DFT (LDA) predicts that Fe3Ir4Ni2Si3 (P-3m1, trigonal) (remark: doubtful: it includes the strain energy of another functional's geometry) has a formation energy of -0.29 eV/atom.
MACE-MPA-0 (machine-learned potential) predicts that RuPdSi2 (Pmn21, orthorhombic) has a formation energy of -0.61 eV/atom.
PET-MAD-S 1.6 (machine-learned potential) predicts that In2B4N5As (Cm, monoclinic) (remark: doubtful: it includes the strain energy of another functional's geometry) has a formation energy of -0.51 eV/atom.
DFT-PBEsol gives Lu2CuGa8 (P4/mmm) (remark: doubtful: it includes the strain energy of another functional's geometry) a formation energy of -0.41 eV/atom.
DFT-PBEsol predicts that Ba3Ga3Si2NbO14 (P321) has a formation energy of -2.69 eV/atom.
PET-OMat-S (machine-learned potential) gives Hf3Nb3C2N4 (C2/m) (C2/m order with 33% unlike pairs) a formation energy of -1.23 eV/atom.
DFT-PBEsol predicts that ordered Mg0.5Cd0.5Ag (Fm-3m, cubic) has a formation energy of -0.19 eV/atom.
MACE-MPA-0+D3(BJ) (machine-learned potential) gives SrLaZnSbO6 (F-43m, cubic) a formation energy of -2.50 eV/atom.
DFT (r2SCAN) predicts that SrZrO3 (P4mm, tetragonal) has a formation energy of -3.55 eV/atom. As measured, SrZrO3 (Pnma) has a formation enthalpy of -1767.3 kJ/mol (298 K).
PBE+D3(BJ) predicts that 6H-SiC (P63mc, hexagonal) (started as P63mc) (remark: doubtful: it includes the strain energy of another functional's geometry) has a formation energy of -0.29 eV/atom. As measured, it has a formation enthalpy of -65.2 kJ/mol (6H, 298 K).
DFT-PBEsol predicts that VOF (R-3m, rhombohedral) (remark: doubtful: it includes the strain energy of another functional's geometry) has a formation energy of -2.38 eV/atom.
DFT-PBEsol gives ZrTiNbN3 (Imm2, orthorhombic) a formation energy of -1.69 eV/atom.
MACE-MPA-0+D3(BJ) (machine-learned potential) gives Y2GeTiO6 (R32, rhombohedral) a formation energy of -2.82 eV/atom.
LAK gives ReRu (R-3m, rhombohedral) (remark: doubtful: it includes the strain energy of another functional's geometry) a formation energy of 0.06 eV/atom.
DFT-PBE predicts that TaMoN2 (P-6m2, hexagonal) has a formation energy of -0.69 eV/atom.
PBE+U gives Rb2KGdCl6 (Fm-3m, cubic) a formation energy of -2.49 eV/atom.